{"formula": "*HCOOH → *COOH + *H on Rh(111) predosed with fluorine to 9.9 atoms nm⁻²", "case": "supercell area of 1.01 nm²", "xc": "RPBE//rev-vdW-DF2", "remark": "the barrier may be too high, as the path starts above the reactants' lowest state", "activation barrier from the adsorbed reactant [eV]": 1.29, "reverse activation barrier from the separately adsorbed products [eV]": 0.78}